Calculated properties

Crystal, Symmetry, System, Method, Remark, Result
β-Si₃N₄ (0001) surface without adsorbates, -, "surface Si atom (bonded to 3 N, and to C of the adsorbate; 0.3 Å below the adsorbate-free surface's top heavy atom) beside intact adsorbed CO, coverage 0.67 × 10¹⁴ cm⁻²", r2SCAN+rVV10, "the surface is metastable, as it has a lower form", shortest Si–N bond 1.62 angstrom; longest Si-N bond distance 1.87 angstrom; bond length between surface Si and adsorbate C 2.17 angstrom
gaseous [SnF2]2, -, -, PBE0-D3(BJ), -, "shortest Sn–F bond distance between the central atom and a ligand 1.939 angstrom; r_max(Sn–F), central atom to ligand 2.137 angstrom; partial charge on the central Sn from IAO population analysis 1.19 e; Q_Bader of the central Sn 1.53 e; intramolecular distance between the two central atoms 3.427 angstrom"
gas-phase reaction AlH(CH3)I → Al(CH3)I + H, -, -, a collision-limit estimate on PBE0-D3(BJ) with Lindemann falloff, not checked against measurements, "log k upper limit (base 10, k in s⁻¹) at 300 °C and 100 Pa N₂ -13.5"
clean GaAs(001) β2(2×4), -, "reaction Ga(CH3)3(g) → Ga(CH3)2* + CH3* (dissociative adsorption; Ga(CH3)2 goes to the As atom and CH3 to the Ga atom) at a threefold atom at the trench's edge and the dimer atom that it bears (bare Ga and bare As), surface supercell of 2.55 nm²", HSE06-D3(BJ)//r2SCAN+rVV10, not checked against measurements, "binding energy before reaction (negative if bound) -0.79 eV; overall reaction energy, from the separated reactants to the product -1.73 eV"
gas-phase reaction NiBr2 + SiH4 → NiHBr + SiH3Br, -, -, transition-state theory on PBE0-D3(BJ), not checked against measurements; the saddle lies below the separated products; oxidative addition wasn't searched, "log10(k_obs/s⁻¹) under pseudo-first-order conditions, 100 Pa co-reactant, 200 °C -1.2; log10(k_obs/s⁻¹) under pseudo-first-order conditions, 100 Pa co-reactant, 300 °C -0.2; log10(k_obs/s⁻¹) under pseudo-first-order conditions, 100 Pa co-reactant, 400 °C 0.5"
metathesis reaction Ti(CH₃)Cl₃ + Al(CH₃)₃ → Ti(CH₃)₂Cl₂ + Al(CH₃)₂Cl in the gas phase, -, -, collision-limit rate theory on PW6B95-D3(BJ)//ωB97X-D3(BJ), "not checked against measurements; no saddle was found, and the real rate may be far lower; a second search found a slower path, over a saddle", upper-bound log₁₀[k_∞(100 °C)/(cm³ molec⁻¹ s⁻¹)] -9.7; upper-bound log₁₀[k_∞(200 °C)/(cm³ molec⁻¹ s⁻¹)] -9.6; upper-bound log₁₀[k_∞(300 °C)/(cm³ molec⁻¹ s⁻¹)] -9.5; upper-bound log₁₀[k_∞(400 °C)/(cm³ molec⁻¹ s⁻¹)] -9.5
ZrO₂ (amorphous), -, "reaction Zr-O + NH3 → Zr-NH2 + H-O of one molecule with one Zr-O bond, for cleavage of one 2.02 Å bond selected for a low transition-state energy, where the attacked Zr has 6 O neighbors and the departing O has 3 Zr neighbors, with angles of 130° and 132° to the bond at that O", transition-state theory on r2SCAN+rVV10, not checked against measurements; a learned potential made the glass; other bonds change too; may be several orders of magnitude too high; the search is unsure in glasses with a metal; the attacked bond doesn't fully break; no tunnelling or back reaction, "log10 of the rate in s⁻¹, normalized per bond, at the equilibrium gas loading for 1 bar and 25 °C -4.0"
bond scission of adsorbed CH₂C that gives CHC* and H* on platinum (111), -, -, RPBE//rev-vdW-DF2, -, reaction barrier measured from the adsorbed reactant 1.62 eV
fluorine interstitial defect in amorphous In-Ga-Zn oxide of metal composition In:Ga:Zn = 1:2:1, -, "at a site where it rests at charge -1 as a fluoride ion, with F bonded to Ga at 1.97 Å, Zn at 2.11 Å, In at 2.45 Å, Fermi level at the conduction band minimum, against ½F2", HSE06 (relaxed in HSE06), a learned potential made the glass; not checked against measurements; one site in one model, formation energy of the defect in the -1 charge state -2.96 eV
La-doped wurtzite Al₀.₇₅Sc₀.₂₅N with La on 8.33% of cation sites, -, "stress-free, single Al₃₂Sc₁₂La₄N₄₈ special quasirandom structure, lowest-barrier path found without constraints for polarization reversal in 48 formula units", HSE06 on r2SCAN+rVV10 geometries, not checked against measurements, "energy barrier to polarisation reversal, ΔE_b 55.8 meV per formula unit"
"thermal-mode ALD Ru on Ru(101̄5) (precursor: Ru(Me-amd)2(CO)₂, co-reactant: N₂H₄)", -, "doses: 10 Pa for 2 s then 100 Pa for 10 s, with 5 s purges, Me-amd: N,N'-dimethylacetamidinate", a mean-field microkinetic model on rev-vdW-DF2 (worse than guessing on published processes), "this model missed its lab check; every site acts as a step edge in the model; the precursor already loosens a ligand as it lands; the model has no sink for the precursor's carbon, so any that stays limits growth; by-products leave only because the model's crowding weakens their binding; self-limited growth; not yet steady", net areal density of Ru atoms added per cycle at 100 °C 0.29 atoms/nm²
gaseous Ni(CH2CHCH2)Cl, -, -, PBE0-D3(BJ)//ωB97X-D3(BJ), -, E(triplet) − E(singlet) 23.6 kJ mol⁻¹
"α-MoO₃ (010), clean surface", -, "ligand transfer O* + BF3 → O-BF2* + F*, which hands F to a top Mo atom (originally bonded to 6 O), cell area 1.29 nm²", r2SCAN+rVV10, not checked against measurements; the slab may be too thin, initial-state adsorption energy E_ads (negative values indicate binding) -0.30 eV
Mo, Im3̄m, migration of the hydrogen interstitial, PBEsol on rescaled r2SCAN geometries, the same calculation in r2SCAN missed its lab check on activation energies, activation barrier for 3D migration neglecting zero-point vibrational energy 0.16 eV; migration energy E_m for three-dimensional diffusion including r2SCAN ZPE 0.11 eV
V_O+2H complex in a-GaZnO (Ga:Zn = 2:1), -, "Fermi level at E_c, μ referenced to ½E[O₂] and ½E[H₂]", r2SCAN, a learned potential made the glass; not checked against measurements, standard deviation of the defect formation energy across sites (q = +2) 0.55 eV; standard deviation of the defect formation energy across sites (q = 0) 0.24 eV
amorphous InGaO_x (In/Ga = 1/1), -, "O atom (bonded to 2 In and 2 Ga; 3.58 Å from the defect) at an O vacancy holding two H (charge +2; as one H on metal and a hydroxyl; the missing O was bonded to 1 In and 2 Ga; nearest metals In at 2.0 Å, Ga at 2.2 Å, Ga at 2.2 Å, Ga at 3.2 Å and In at 3.3 Å)", r2SCAN, "not checked against measurements; a learned potential made the glass; the structure isn't a minimum in HSE06; without the cell's charged background, about 0.2 eV higher per unit of positive charge; with the core hole its sign may differ", initial-state O 1s core-level shift (CLS) from the mean O binding energy in the defect-free film 0.25 eV; initial-state oxygen 1s core-electron binding energy minus that of the same atom without the defect 0.14 eV
the aqueous cleavage of the Si-N bond of Si(NH2)3-NHSiH3 (a cluster model of silicon nitride) by H3PO4 with H3O⁺, -, "3 further explicit waters, etchant at 1 mol/L, its parts already together, associative path", ωB97M-V/SMD//B3LYP-D4, this method missed its lab check, "electronic energy of the reactant complex relative to the isolated reactants -107.7 kJ mol⁻¹; ΔE_elec of TS1 (Si-O formation) vs. separated reactants -104.6 kJ mol⁻¹; first-intermediate (adduct) electronic energy relative to the free reactants -187.6 kJ mol⁻¹; electronic energy of TS2 (H transfer) relative to the separated reactants -163.2 kJ mol⁻¹; electronic energy of the second intermediate (adduct) relative to the isolated reactants -191.8 kJ mol⁻¹; relative electronic energy of TS3 (Si–O bond forming, separated reactants = 0) -171.9 kJ mol⁻¹"
bare TiN(100), -, "reaction [C2H3O2]* + Mo(NMe2)4 → NMe2* + [C2H3O2]Mo(NMe2)3* (Mo(NMe2)4 = tetrakis(dimethylamido)molybdenum) at a full inhibitor layer of acetic acid (bound by AcOH → C2H3O2* + ½ H2; 5.6 per nm²), 1.78 nm² cell, gas at 10 Pa", transition-state theory on optB88-vdW//r2SCAN+rVV10, "not checked against measurements; from a constrained structure, not a true saddle; its electronic state is in doubt; with estimated vibrations", log10 of the rate constant from the adsorbed state in s⁻¹ at 250 °C -27.0
corundum (Al₂O₃), -, "arsenic at the oxygen position, charge -1, atom: Al with 5 O at 1.79 to 2.21 Å and 1 As at 2.13 Å, 2.1 Å from the defect", PBEsol ΔSCF on r2SCAN geometries, "such values missed their lab check, which had only other elements", change in aluminum 2p binding energy from its perfect-crystal value -1.42 eV
single oxygen vacancy co-decorated with H and F near the amorphous Al₂O₃/amorphous InGaZnO₄ heterointerface, -, distance from interface 2 into the amorphous Al₂O₃: 0.4 Å, HISS, one site in one model; includes a wider rearrangement of the stack; not checked against measurements, binding energy (positive if bound) relative to a free H atom and a free F atom (charge +1 before and after) 8.64 eV; binding energy (positive if bound) relative to a free H atom and a free F atom (charge 0 before and after) 8.79 eV
a-SiO₂ functionalized with OH at 4.1 groups/nm², -, "Si atom (in C6H16NSi; bonded to N and 2 C, and to O of the surface) of the adsorbed product of the step O-H* + SiMe3(NEt2) → O-SiMe2(NEt2)* + CH4, coverage 0.69 × 10¹⁴ cm⁻²", PBEsol ΔSCF on r2SCAN+rVV10 geometries, "not checked against measurements; one small patch, and a learned potential made the glass; the surface is metastable, as it has a lower form; the product may have lower forms", core-level Si 2p3/2 binding-energy shift (relative to Si bonded to N and 3 C in gaseous SiMe3(NEt2)) 1.10 eV
the reaction Al(N(CH3)2)(dmap)* → Al(N(CH3)2)* + dmap* on Al/Ni-terminated NiAl(110), -, dmap: 1-dimethylamino-2-propoxide, harmonic transition-state theory on RPBE//rev-vdW-DF2, a much lower path may exist; DFT didn't follow the whole path, "log10(k_f/s⁻¹) at 200 °C -2.8; log10(k_f/s⁻¹) at 300 °C 0.2; log10(k_f/s⁻¹) at 400 °C 2.3; log10 of the reverse rate coefficient in s⁻¹ per surface site at 300 °C, for unit coverages of the reacting species 6.3"
the reaction AlH(CH3)2I* + ScI2* → AlH(CH3)I* + Sc(CH3)I2* on Al/Sc-terminated Al3Sc(111), -, -, optB88-vdW//rev-vdW-DF2, this method puts whole depositions too far uphill, energy of reaction with all species adsorbed separately -0.21 eV
free pair of neutral titanium and lanthanum atoms, -, "zero of energy at infinitely separated atoms, lowest electronic state obtained", scalar-relativistic Hartree-Fock, not checked against measurements, potential energy of interaction with the atoms 0.7 Å apart 634.5 eV; potential energy of interaction with the atoms 0.8 Å apart 403.2 eV; potential energy of interaction with the atoms 0.9 Å apart 267.3 eV; potential energy of interaction with the atoms 1 Å apart 174.1 eV; potential energy of interaction with the atoms 1.1 Å apart 114.4 eV; potential energy of interaction with the atoms 1.2 Å apart 77.42 eV
gas-phase reaction Cu(dmap)2 → Cu(CH3N(CH2)CH2CH(CH3)O) + Hdmap, -, "Hdmap: 1-dimethylamino-2-propanol, dmap: 1-dimethylamino-2-propoxide", r2SCAN-D4//PBE0-D3(BJ), the same calculation in ωB97M-V missed its lab check on main-group barriers; the saddle lies below the separated products, ΔH‡_298 (single step) 179.8 kJ mol⁻¹
Zr-O bond breaking by F⁻(aq) in ZrO₂ modeled as a ZrF₃-OZr(OH)₃ cluster, -, "1 M etchant, 3 more waters treated explicitly, bond from the metal to the incoming group forms first", ωB97M-V/SMD//B3LYP-D4, "this method missed its lab check; the metal has fewer neighbors than in many solids, so may react far more easily than its film; the metal may hold too few waters; ωB97M-V's barriers on metals are below measured ones; forms with a further bridge, which can be much lower, were left out", "gas-phase electronic energy component of the Gibbs free energy of activation at 25 °C 42.1 kJ mol⁻¹; solvation contribution to the Gibbs free energy of activation (implicit solvent, 25 °C) 21.5 kJ mol⁻¹; contribution of the zero-point energy change to the free energy of activation at 25 °C 2.4 kJ mol⁻¹; ΔH_therm contribution to ΔG‡(25 °C) -3.0 kJ mol⁻¹; entropic component of the activation free energy (−TΔS, 25 °C) 6.2 kJ mol⁻¹"
a Si dangling bond (backed by three Si) with added OH near the interface of HfO2 on Si(001), -, "0.6 Å into the Si from interface 1, the upper (001) face of Si against HfO2", HSE06, "one site in one model; the site was built around H, so may be tight; a lower structure may be missing; not checked against measurements", "passivation reaction energy (negative if exothermic) exchanging atoms with O2 molecules and H2 molecules (Fermi level at mid-gap of Si) -3.88 eV; reaction energy ΔE of defect + H₂O → passivated defect + 1/2 H₂ (Fermi level at Si midgap, negative when exothermic) -1.27 eV"
diamond (C), -, "migration of the bromine interstitial, path: the lowest for long-range travel, charge -1", PBEsol, depends on the cell's size; the same calculation in r2SCAN missed its lab check, "migration volume (positive if pressure raises the barrier) -1.7 Å³; strain derivative of the migration barrier for biaxial strain in the (001) plane (tensile positive), minimum over orientations -98 meV/%; dE_m/dε for in-plane biaxial strain, (001) plane (ε > 0 in tension, max. over orientations) 440 meV/%; lower limit over orientations of the slope of hopping barrier versus tensile strain, uniaxial loading along [110] -89 meV/%; upper limit over orientations of the slope of hopping barrier versus tensile strain, uniaxial loading along [110] 415 meV/%"
La₁₀Si₈O₃, P6/mmm, r²SCAN geometry, LAK + Boltzmann transport with a constant mean free path, the same calculation in r2SCAN missed its lab check, effective carrier density derived from the magnitude of the averaged Hall coefficient at 295 K 1.89 ×10²² cm⁻³; Hall mobility at 295 K divided by the mean free path in nm 0.881 cm2/V·s
hydroxylated m-HfO₂(1̄11) with terminal and bridging OH coverages of 2.3 and 2.3 nm⁻², -, "C atom (bonded to 2 H and 2 C) of intact adsorbed Si(nPr)(OMe)3, coverage 0.76 × 10¹⁴ cm⁻²", HSE06 ΔSCF on r2SCAN+rVV10 geometries, not checked against measurements, core-level C 1s binding-energy shift (relative to C bonded to 2 H and 2 C in gaseous Si(nPr)(OMe)3) -1.23 eV
"Sn-doped t-ZrO₂ (P42/nmc, 3.12% Sn on cation sites)", -, "fully relaxed, single Zr₃₁SnO₆₄ SQS", r2SCAN, not checked against measurements, average high-frequency dielectric constant ε_∞ 5.06
CH₂CH₂CH₂CHCH ring adsorbed on the Si-terminated (011) face of RhSi in the MnP structure (cell setting b < a < c), -, -, rev-vdW-DF2, -, "zero-point energy change on adsorption (ΔZPE) 0.03 eV; Bader charge on the adsorbate (net) -1.14 e; adsorbate-induced work function change, one adsorbate per 1.58 nm² -0.23 eV; largest harmonic frequency of the adsorbed species 2982 1/cm"